formula & symmetry & system & lab value & functional & remark & result \\
\hline
TiSnS$_2$Se$_2$ & P2/m, monoclinic & under biaxial strain of -3% in the (100) plane & - & optB88-vdW & - & density of electronic states g(E) within roughly 0.2 eV on either side of the Fermi level 0.214 states/eV per atom; E(ε) − E(0) 15.47 meV per atom; average of the two in-plane principal stresses (tension taken as positive) -3.575 GPa \\
PdSeS & P2$_1$/c, monoclinic & under biaxial strain of -0.5% in the (001) plane & - & rev-vdW-DF2 & - & longest Pd–X distance (X = first-shell neighbor) 2.468 Å; ε$_{zz}$ (z normal to the (001) plane) 0.242 % \\
ordered Si$_{0.5}$Sn$_{0.5}$ & P3m1, trigonal & - & - & WC & - & density of electronic states g(E) within roughly 0.2 eV on either side of the Fermi level 0.183 states/eV per atom \\
TiSi$_2$C$_3$ & I$\bar{4}$m2, tetragonal & under biaxial strain of +1% in the (001) plane & - & DFT (PBE) & doubtful & one-third of the trace of the high-frequency dielectric tensor 10.84 \\
SnGeSiO$_6$ & P2, monoclinic & - & - & DFT (PBEsol) & - & V/N 17.3 Å^3/atom \\
InGa$_5$N$_6$ & P31m, trigonal & under biaxial strain of +2% in the (10$\bar{1}$0) plane & - & DFT (PBEsol) & - & V/N 12.3 Å^3/atom \\
α-Zr & P6$_3$/mmc, hexagonal & - & density 6.44 g/cm³ (298 K), a = 3.231, c = 5.148 Å (α, hcp, 298 K) & DFT (PBEsol) & - & theoretical density 6.742 g/cc; mean nearest-neighbour distance 3.151 Å; a-axis lattice constant 3.184 Å; lattice constant c 5.118 Å; mean Zr-site bond distance (CN = 12) 3.168 Å \\
CuSnO$_2$ & Imma, orthorhombic & lattice fixed to that of CdSnO$_2$ & - & PBE+D3(BJ) & - & highest spin moment of any atom 0.535 Bohr magnetons \\
tetragonal YOCl & P4/nmm, tetragonal & under biaxial strain of -1.5% in the (001) plane & - & mBJ & - & m$_e$* 0.62 m₀ \\
antifluorite Na$_2$Se & - & under biaxial strain of -1% in the (110) plane & - & DFT-LDA & - & m$_e$* 0.22 m₀ \\
Fe$_2$RuNi & R$\bar{3}$m, rhombohedral & lattice fixed to that of Fe$_2$CoNi & - & DFT (PBEsol) & - & mean nearest-neighbour distance 2.444 Å; mean Ru-site bond distance (CN = 12) 2.503 Å \\
SrHfS$_3$ & Pm$\bar{3}$m, cubic & - & - & DFT (PBE) & - & elastic modulus C$_{44}$ 32.01 GPa; Hill-averaged Poisson ratio 0.278; polycrystalline longitudinal sound velocity 5.219 km/s; S-wave velocity of the polycrystalline material 2.894 km/s; elastic Debye temperature θ$_D$ 330.3 K \\
GeYSbTe$_4$ & - & 2D sheet & - & DFT (PBEsol) & doubtful & EA 5.29 eV \\
ordered W$_{0.5}$Mo$_{0.5}$Se$_2$ & - & 2D sheet, uniaxial Δa/a$_0$ = +2.4% at fixed transverse dimensions, with a the shortest lattice vector & - & DFT (PBEsol) & - & lowest zone-centre optic mode frequency (negative when imaginary) 101.3 cm^-1 \\
Pt3Au & Cmmm & - & - & DFT (PBEsol) & - & theoretical E$_g$ 0.00 eV \\
FeCo2NiB4 & Pm & +2% uniaxial strain along [010], other dimensions held & - & PET-OMat-S (machine-learned potential) & - & E(ε) − E(0) 3.963 meV per atom; uniaxial normal stress (compression negative) 7.979 GPa \\
TaWMo$_2$ & P2/m, monoclinic & under biaxial strain of +1% in the (001) plane & - & r2SCAN meta-GGA & - & density of electronic states g(E) within roughly 0.2 eV on either side of the Fermi level 0.387 states/eV per atom; mean magnitude of the group velocity on the Fermi surface 7.585 10⁵ m/s \\
AlB$_7$N$_8$ & Pmm2, orthorhombic & pressurized to 1 GPa & - & PBE+D3(BJ) & doubtful & hole effective mass (harmonic mean over directions) 1.257 m₀ \\
Mg3ZnO4 & P-43m & -1% biaxial strain in the (001) plane & - & PBE+D3(BJ) & - & theoretical lowest direct bandgap 2.579 eV \\
NbSnS$_2$Se$_2$ & P3m1, trigonal & - & - & r2SCAN+rVV10 & - & density of electronic states g(E) within roughly 0.2 eV on either side of the Fermi level 0.394 states/eV per atom \\
ordered VW$_{0.5}$Mo$_{0.5}$Te$_4$ & Pmm2, orthorhombic & under biaxial strain of +1.5% in the (010) plane & - & rev-vdW-DF2 & - & longest Te–X distance (X = first-shell neighbor) 2.752 Å; ε$_{zz}$ (z normal to the (010) plane) -0.840 % \\
Hf2ZrNiSi4 & Pm & - & - & r2SCAN+rVV10 & - & density of electronic states g(E) within roughly 0.2 eV on either side of the Fermi level 0.479 states/eV per atom \\
Rb2BaV4O12 & P4/mmm & - & - & PBE+U & - & magnetization M 0.00 μB/atom \\
ordered SrHf$_{0.5}$Zr$_{0.5}$O$_3$ & I4/m, tetragonal & - & - & revTPSS & - & m$_e$* 0.66 m₀ \\